First-principles data

Crystal & Symmetry & System & Theory & Volume [Å³/atom] \\
\hline
TiCu3 & Pmmn & -3% uniaxial strain along [010] & r2SCAN+D3(BJ)-ATM & 12 \\
NiScAs & F$\bar{4}$3m, #216 & under biaxial strain of -1.5% in the (001) plane & DFT (LDA) & 15 \\
ScIrRhGa & I-4m2 & - & BEEF-vdW & 15 \\
Pt3Al & Pm-3m & - & OFR2 & 15 \\